First-principles data

* B2 YbIn: HSE06 calculated bandgap energy 0.0 eV
* monoclinic CrWFe10 [Cm]: HSE06 calculated bandgap energy 0.0 eV